| Crystal | Symmetry | System | Theory | Lowest zone-centre optic mode frequency (negative when imaginary) [cm⁻¹] |
|---|---|---|---|---|
| tetragonal CsO2 | I4/mmm | -3.6% biaxial strain in the (001) plane, other dimensions held | DFT-LDA | 187.1 |